Calculated properties

cadmium sulfide CdS [P63/mmc, #194], (10-10) face, 9.9 Å thick; r2SCAN meta-GGA; surface energy 0.6 J/m2
ordered TaAs0.5P0.5 [Imm2, #44], (100) face, 8.4 Å thick; DFT (PBEsol); surface energy 2.7 J/m2
CoNiGeSi [Pmc21, #26], (010) face, 5.9 Å thick; AM05 (remark: doubtful: it includes the strain energy of another functional's geometry); surface energy 2.3 J/m2
antifluorite Rb2S [Fm-3m], (111) surface, 18.1 Å film; PW91 (remark: doubtful: it includes the strain energy of another functional's geometry); surface energy 0.1 J/m2
SnGeSeTe [R3m, #160], (11-20) face, 8.4 Å thick; DFT (PBE) (remark: doubtful: it includes the strain energy of another functional's geometry); surface energy 0.2 J/m2
scandium indium nitride Sc5InN6 [C2/m, #12], (100) face, 9.5 Å thick; PET-OMat-S (machine-learned potential); surface energy 2.5 J/m2
zinc-blende BP [F-43m], (110) surface, 6.4 Å film; PBEsol+D3(BJ); surface energy 2.6 J/m2
gallium vanadium sulfide GaVS4 [Cmcm, #63], (110) face, 5.6 Å thick; DFT (PBE) (remark: doubtful: it includes the strain energy of another functional's geometry); surface energy 0.7 J/m2
GaAl5As6 [C2/m], (100) surface, 20.0 Å film; DFT-LDA (remark: doubtful: it includes the strain energy of another functional's geometry); surface energy 0.8 J/m2
hexagonal La2O2S [P-3m1], (11-20) surface, 4.1 Å film; SevenNet-0 (machine-learned potential); surface energy 0.7 J/m2
ruthenium boride Ru2B3 [P63/mmc, #194], (10-10) face, 10.0 Å thick; DFT (PBE) (remark: doubtful: it includes the strain energy of another functional's geometry); surface energy 2.5 J/m2
strontium boride SrB6 [Pm-3m, #221], (110) face, 8.8 Å thick; PET-OMat-S (machine-learned potential); surface energy 2.6 J/m2
intermetallic NiCu [P4/nmm, #129], (110) face, 3.5 Å thick; MEAM (force field); surface energy 1.6 J/m2
SnGe2SeTe2 [P3m1, #156], (11-20) face, 4.2 Å thick; LAK (remark: doubtful: it includes the strain energy of another functional's geometry); surface energy 0.1 J/m2
BaZnAsF [P4/nmm, #129], (100) face, 4.2 Å thick; PBE+D3(BJ) (remark: doubtful: it includes the strain energy of another functional's geometry); surface energy 0.8 J/m2
Na2Au [I4/mcm], (101) surface, 8.8 Å film; SevenNet-l3i5 (machine-learned potential); surface energy 0.2 J/m2
YAlO3 [R-3c], (11-20) surface, 10.5 Å film; DFT (PBEsol); surface energy 1.4 J/m2
rock-salt NbC, (001) face, 13.5 Å thick; DFT (PBEsol) (remark: doubtful: it includes the strain energy of another functional's geometry); surface energy 1.8 J/m2; vs observed: NbC (Fm-3m): mean surface energy = 2.35 J/m²
rock-salt LiCl, (001) face, 10.2 Å thick; DFT-LDA (remark: doubtful: it includes the strain energy of another functional's geometry); surface energy 0.3 J/m2
TaN [P-62m], (10-11) surface, 7.3 Å film; DFT (PBEsol); surface energy 2.7 J/m2
ordered Sc0.75In0.25N [P21/m, #11], (010) face, 6.5 Å thick; DFT (PBE); surface energy 2.1 J/m2
B1 CsF, (110) face, 17.1 Å thick; PBE+D3; surface energy 0.5 J/m2
hexagonal Gd2O3 [P-3m1], (0001) surface, 17.5 Å film; DFT (PBEsol); surface energy 0.9 J/m2
tantalum oxide Ta2O5 [Cmmm, #65], (010) face, 6.5 Å thick; vdW-DF-cx; surface energy 1.0 J/m2
3R-CaSi2, (11-20) face, 3.8 Å thick; WC (remark: doubtful: it includes the strain energy of another functional's geometry); surface energy 1.0 J/m2
Nb2Cr2CN [P21/m, #11], (010) face, 6.1 Å thick; DFT (PBEsol) (remark: doubtful: a missing or small moment may come from starting with too little spin, or none); surface energy 3.3 J/m2
intermetallic PdAu2 [Cmcm, #63], (001) face, 6.2 Å thick; EAM (force field); surface energy 1.2 J/m2
ordered PtGe0.5Si0.5 [Pmn21, #31], (100) face, 7.3 Å thick; PET-MAD-S 1.6 (machine-learned potential); surface energy 1.4 J/m2
Hf2S3O [P21, #4], (001) face, 13.1 Å thick; CHGNet 0.3.0 (machine-learned potential); surface energy 0.6 J/m2
chalcopyrite CuInS2, (110) face, 9.9 Å thick; PET-OMat-S (machine-learned potential); surface energy 0.4 J/m2
fluorite-type LuH2 [Fm-3m, #225], (111) face, 5.8 Å thick; PBE+D3 (remark: doubtful: it includes the strain energy of another functional's geometry); surface energy 1.3 J/m2
bcc Fe, (111) face, 4.1 Å thick; DFT (PBEsol) (remark: doubtful: it includes the strain energy of another functional's geometry); surface energy 3.3 J/m2; vs observed: Fe (α (bcc), Im-3m): mean surface energy = 2.2 J/m²